Computed values

DFT (PBEsol) predicts that Cd2SnSiO6 (#146) has a cell volume per atom of 11.7 Å³/atom.